Calculated properties

Q: What does RPBE give for a single Al adatom on Fe(100) (remark: the same calculation in r2SCAN+rVV10 missed its lab check on barriers)?
A: The activation energy for adatom hopping along the easiest direction is 0.714 eV and the Ea (exchange mechanism, adatom with surface atom) is 0.572 eV.